Within PET-OMAD-S (machine-learned potential), CuAg3Br4 (#221) is found to have a Debye temperature derived from elastic moduli of 148.4 K.
In3PSb2 (#44) was studied in PBEsol, where its Debye temperature derived from elastic moduli equals 218.8 K.
Ga2BAs2Sb (I-4m2) was studied in PBEsol, where its Debye temperature derived from elastic moduli equals 331.4 K.
HgBe2S3 (#156) was studied in PBEsol, where its Debye temperature derived from elastic moduli equals 354.3 K.